formula	space group	system	method	result
Zn4HgSTe4	R3m	+0.5% uniaxial deformation along [1-100]	r2SCAN	calculated band-gap energy 0.24 eV
ordered Si0.625Ge0.375	Cm	-	Tersoff (force field)	highest Γ-point phonon frequency of the simulation cell 506.3 1/cm; alloy formation energy referenced to the P63/mmc phases of silicon and germanium 8.144 meV atom⁻¹
LiZr5	P4/mmm	-	r2SCAN	mean density of states in a window of roughly ±0.2 eV centred on E_F 1.099 states/eV per atom; direction-averaged ω_p 3.949 eV; free-carrier plasma energy in the ab plane 4.418 eV; (ρλ)_avg over directions 11.95 10⁻¹⁶ Ω m²; ab-plane ρ × λ 9.299 10⁻¹⁶ Ω m²; ρλ along the c-axis 27.74 10⁻¹⁶ Ω m²
TiNbWAl	P4mm	at 5 GPa	PET-MAD-S 1.6 (machine-learned potential)	mean atomic volume 15.9 Å³/atom